formula, space group, case, functional, mean electron effective mass [m_e]
C4H4Cl2HgN2O, "P21/c, No. 14", external pressure of 4.5 GPa, SCAN+rVV10, 1.47